Computed values

r²SCAN run on Σ3 (110) twist grain boundary in bcc Nb finished: shortest Nb-Nb distance = 2.81 Å
rev-vdW-DF2 run on Nb₄O₅ (P4₂/nmc) (remark: open d shells are described poorly without a U) finished: shortest Nb-Nb distance = 2.723 Å, shortest Nb-O distance = 2.085 Å, shortest O-O distance = 2.507 Å
rev-vdW-DF2 run on Nb₄N₅ (I4/m) finished: shortest Nb-Nb distance = 2.946 Å, shortest N-N distance = 2.953 Å, shortest N-Nb distance = 2.083 Å
rev-vdW-DF2 run on Nb2P5 (Pnma) finished: shortest Nb-Nb distance = 2.998 Å, shortest Nb-P distance = 2.501 Å, shortest P-P distance = 2.176 Å